First-principles data

| Crystal | Symmetry | Case | Theory | Remark | Result |
|---|---|---|---|---|---|
| KInS₂ | R-3m, No. 166 | (11-20) slab, slab thickness = 3.9 Å | PBEsol | - | surface formation energy 0.20 J m-2 |
| ordered W₀.₅Mo₀.₅Se₁.₅Te₀.₅ | P3m1, No. 156 | neutral vacancy on the Se sublattice (site 2 of 3), 24 atoms per supercell, pure elements as reference | PBE | doubtful: it includes the strain energy of another functional's geometry | E_form 2.92 eV |